r²SCAN run on monoclinic ordered Hf₀.₅Ti₀.₅Ge₀.₅Si₁.₅ (C2) finished: DOS within ~0.2 eV of EF = 0.323 states/eV per atom
GGA-PBE run on tetragonal HfWTe₈ (P422), (100) surface plane, 6.6 Å thin film finished: DOS within ~0.2 eV of EF = 0.731 states/eV per atom
GGA-PBEsol run on manganese aluminum germanide, (100) slab, ~8 Å thick, outermost Mn replaced by Hf finished: DOS within ~0.2 eV of EF = 0.517 states/eV per atom, spin polarization near the Fermi level = -11.92 %, highest spin magnetic moment among all atomic sites = 2.116 μB
PW91 run on RuNi, (110) slab, ~9 Å thick ({100} of the parent cubic lattice), outermost Ru replaced by W finished: DOS within ~0.2 eV of EF = 1.298 states/eV per atom